DFT results

trigonal Al8P7As in P3m1 (fixed Ga8P7As cell) was studied in r2SCAN, where its calculated energy band gap equals 1.98 eV.

Within PET-MAD-S 1.6 (machine-learned potential), hexagonal AuV4SiC2 in P-6m2 is found to have a frequency of the lowest Γ-point optical mode (negative values denote imaginary frequencies) of 79.26 1/cm.

Within PBEsol, monoclinic AlKSe2O8 in C2/m is found to have a heat of formation of -1.43 eV per atom.

orthorhombic WHf2N3 in Immm was studied in r2SCAN-L, where its DOS near EF (about ±0.2 eV) equals 0.322 states/eV per atom.

tetragonal Sn2La4Ca2ON in I4/mmm was studied in r2SCAN, where its length of lattice vector a equals 7.174 angstrom, its c equals 9.828 angstrom, its mass density equals 5.930 g cm⁻³ and its average nearest-neighbor distance equals 2.687 angstrom.

rhombohedral Cd5S2Se2Te in R3m was studied in PBEsol, where its atomic volume equals 27.8 A^3/atom.

Hf2Ru in P4/mmm was studied in PBEsol, where its ρ(300 K) equals 26.2 μΩ-cm.

tetragonal Pb2AcNaSe4 in I4/mmm was studied in WC, where its calculated direct gap Eg,dir equals 0.837 eV.